Computed values

## BaFe2(PO4)2 (space group P21/c)
r²SCAN+U results
density: 4.23 g/cc
decomposition energy ΔE<sub>d</sub> (compound minus competing phases): 22 meV/atom

## SrCaCu (space group Cmcm)
r²SCAN+rVV10 results
theoretical energy band gap: 0.00 eV

## Nb<sub>4</sub>N<sub>5</sub> (space group I4/m)
r²SCAN+rVV10 results
theoretical energy band gap: 0.00 eV

## Ag2VO2(PO4) (space group C2/m)
hybrid DFT (HSE06) results
theoretical direct band gap: 3.54 eV
density: 5.17 g/cc
decomposition energy ΔE<sub>d</sub> (compound minus competing phases): 2 meV/atom

## Cu4CdZnSn2S8 (space group P-42m)
DFT (r2SCAN) results
elastic shear modulus: 28 GPa
E: 75 GPa

## CuPtNa (space group P4/nmm)
r²SCAN+rVV10 results
bulk modulus B: 49 GPa

## HgLi<sub>2</sub>SiO<sub>4</sub> (space group Pmn2<sub>1</sub>)
r²SCAN+rVV10 results
formation enthalpy: -2.17 eV per atom

## M'-yttrium orthotantalate, substitutional strontium impurity at the yttrium site (Sr<sub>Y</sub>)
r²SCAN, against HSE06's band edges results
acceptor level position above E<sub>v</sub>: 0.83 eV
depth of the defect's deepest level from the nearer band edge: 0.83 eV
defect-related photoluminescence (PL) peak energy: 3.51 eV
classical energy barrier to non-radiative capture at the defect: 2.29 eV

## InMgCuTe<sub>3</sub> (space group Cm)
hybrid DFT (HSE06) results
theoretical direct band gap: 1.36 eV
theoretical fundamental gap including spin–orbit effects: 1.18 eV

## Ba2CoO4 (space group Pnma)
DFT (r2SCAN) results
density: 5.62 g/cc
decomposition energy ΔE<sub>d</sub> (compound minus competing phases): -11 meV/atom
E<sub>coh</sub> per atom: 5.17 eV per atom

## CoRu2B2 (space group P4/mbm)
DFT (r2SCAN) results
formation enthalpy: -0.18 eV per atom

## niobium monophosphide (space group I4<sub>1</sub>md)
DFT (PBEsol) results
cell volume per atom: 15.6 Å3/atom

## GaInAg<sub>2</sub>Se<sub>4</sub> (space group I-4)
DFT (r2SCAN) results
magnetization M: 0.00 μB per atom

## Cr<sub>2</sub>Ta<sub>2</sub>C<sub>3</sub> (space group C2/m)
DFT (r2SCAN) results
magnetization M: 0.00 μB per atom

## Ca6Hg5Tl (space group Immm)
r²SCAN+rVV10 results
density: 7.62 g/cc
decomposition energy ΔE<sub>d</sub> (compound minus competing phases): 0 meV/atom
E<sub>coh</sub> per atom: 2.22 eV per atom
D(E<sub>F</sub>): 0.51 per eV per atom

## B11 CuTi(001) surface
DFT (r2SCAN) results
remark: on (001), next to Cu and Ti
energy of dissociatively adsorbed H<sub>2</sub>O with adjacent fragments, using the r²SCAN functional: -1.76 eV